DFT results

| formula | space group | case | method | remark | result |
|---|---|---|---|---|---|
| trigonal Pb4C3Ge | #156 | (11-20) slab, 9.8 Å film | r2SCAN | - | VBM depth below vacuum 4.24 eV |
| 2H-LaBr2 | - | freestanding sheet, 1 layer | PBE+D3(BJ) | - | average nearest-neighbour interatomic distance 3.042 Å; distance between the outermost atomic planes 3.856 Å; lattice parameter a 4.076 Å |
| Al3GaO6 | R3 | - | PBE | doubtful: it includes the strain energy of another functional's geometry | ΔHf -2.67 eV atom⁻¹ |
| orthorhombic CdAs | #61 | - | PW91 | - | calculated lowest direct bandgap 0.377 eV |
| β-Si3N4 | - | neutral vacancy on the Si sublattice (V_{Si}), 28-atom cell, N-rich | PBE | - | formation enthalpy 8.73 eV |
| Ti2Cu12AlNi | Fmm2 | - | r2SCAN | - | average distance between Ni and its 12 nearest neighbours 2.553 Å |
| rhombohedral ordered AlAs0.5Sb0.5 | #160 | - | SCAN | - | electron effective mass m* 0.11 m0 |
| tetragonal Y2VPO8 | #119 | - | LDA+U | - | cell volume per atom 12.1 A^3/atom |